Within r²SCAN, Al2PAs in P3m1 (+1.5% uniaxial strain along [0001]) is found to have an energy relative to the unstrained cell of 2.385 meV/atom and a uniaxial stress, positive in tension of 2.368 GPa.

Within rVV10, SnZr2Se3S3 in P1 is found to have a shear modulus (Hill average) of 16.35 GPa, a Young's modulus (Hill average) of 42.01 GPa and a Poisson's ratio (Hill average) of 0.285.